| Compound | Space group | Theory | net magnetic moment μ [μB per atom] |
|---|---|---|---|
| GaY₃S₆ | No. 36 | r2SCAN meta-GGA | 0.00 |